| formula | symmetry | system | theory | result | experiment |
|---|---|---|---|---|---|
| Ga2Al3As4Sb | R3m | - | PET-OMat-S+D3(BJ) (machine-learned potential) | cell volume per atom 24.1 Å^3/atom | - |
| bromellite (beryllium monoxide) | - | +0.8% strain applied along the [0001] axis | GW (G0W0@LDA) | calculated minimum vertical band gap 10.64 eV | unstrained BeO (P63mc): band gap 10.5 eV |
| alpha-trisilicon tetranitride | P31c | (11-20) plane strained biaxially by -1.5%, remaining dimensions unchanged | GFN1-xTB (tight binding) | conduction-band effective mass 0.85 mₑ | Si3N4 (amorphous): electron mass 0.5 m_e (film, approximate value) |
| rock-salt ZrN | Fm-3m | +2% biaxial strain in the (001) plane, other dimensions held | r²SCAN | N(E) within ~0.2 eV of EF 0.340 states/eV per atom; mean Fermi speed 9.958 10⁵ m/s; total energy per atom referenced to zero strain 18.47 meV per atom; avg. in-plane stress (+ = tension) 11.83 GPa | - |